Calculated properties

Compound  Case  Theory  Remark  Result
Mo(N(CH3)2)2 adsorbed on Mo(110)  -  rev-vdW-DF2  this method missed its lab check  formation energy (against Mo(s), CH4(g), NH3(g) and H2(g)) 1.75 eV
atomic N/Al(111), clean surface  surface coverage 0.91 /nm²  vdW-DF2  -  shortest bond from adsorbate N to surface Al 1.85 Å
a single Cu adatom on monolayer MoS2 under 3% of biaxial tension  -  transition-state theory on rev-vdW-DF2 with r²SCAN+rVV10's prefactor  the same calculation in r2SCAN+rVV10 missed its lab check on barriers  rate per path of hopping in the easiest direction (25 °C) 6.5e+07 s⁻¹; rate per path of hopping in the easiest direction (100 °C) 5.8e+08 s⁻¹; rate per path of hopping in the easiest direction (250 °C) 7.2e+09 s⁻¹; rate per path of hopping in the easiest direction (400 °C) 2.9e+10 s⁻¹
the aqueous cleavage of the Ga-O bond of Ga(OH)2(H2O)-OGa(OH)2(H2O) (a cluster model of Ga2O3) by H2O2 (keeping its O-O bond)  3 further explicit waters, etchant at 1 mol/L, a path on which the metal first binds the new group  ωB97M-V/SMD//B3LYP-D4  this method missed its lab check; includes the metal's uptake of water; the metal may hold too few waters; forms with a further bridge, which can be much lower, were left out  electronic energy of the product complex relative to the separated reactants -56.1 kJ/mol
gaseous Ti(NMe2)(OH)  name: (dimethylamido)(hydroxo)titanium  CCSD(T)//ωB97X-D3(BJ)  not checked against measurements; spin-contaminated  vertical electron affinity 0.37 eV; adiabatic electron affinity 0.48 eV; anion vertical detachment energy 0.52 eV
the gas-phase dissociation GeBrI3⁻ → GeI3⁻ + Br  -  ωB97M-V//ωB97X-D3(BJ)  not checked against measurements  dissociation energy at 0 K 1.63 eV
amorphous oxide with a metal composition of In:Ga:Zn = 2:1:1  O atom (bonded to 3 In and 1 Zn; 2.76 Å from the defect) at interstitial H (charge -1; as H on metal; nearest metals In at 1.8 Å, Ga at 2.6 Å, Zn at 2.7 Å, Zn at 2.7 Å and In at 2.7 Å)  DFT (r2SCAN)  such values missed their lab check; a learned potential made the glass; usually not the lowest form at this charge; includes a lasting rearrangement of the glass  quadrupole coupling C_Q of ¹⁷O -2.48 MHz; field-gradient asymmetry η 0.23
gas-phase reaction Al(CH3)2Cp → Al(cyclo[CCHCHCHCH])(CH3) + CH4  -  PBE0-D3(BJ)  the same calculation in ωB97M-V missed its lab check on main-group barriers  activation enthalpy at 298 K (one step) 264.2 kJ/mol; activation entropy at 298 K and 1 bar (one step) -19 J/(mol K)